First-principles data

InGaZnO4 in a low-density amorphous state at 5.24 g/cm³, O atom (bonded to 3 In; 3.76 Å from the defect) at an O vacancy (charge +2; the missing O was bonded to 1 In, 1 Ga and 1 Zn; nearest metals In at 2.5 Å, Zn at 2.7 Å, Ga at 2.8 Å, Zn at 3.0 Å and In at 3.1 Å)
functional: r²SCAN
remark: such values missed their lab check; a learned potential made the glass
quadrupole coupling C_Q of ¹⁷O: 4.73 MHz
field-gradient asymmetry η: 0.64